When Eu₅O₄(SeO₃)₂I₃ (C2/m) is calculated with r2SCAN meta-GGA, the ρ × λ (worst axis) is 608 ×10⁻¹⁶ Ω m² and the degree of spin polarization of the current is 100 %.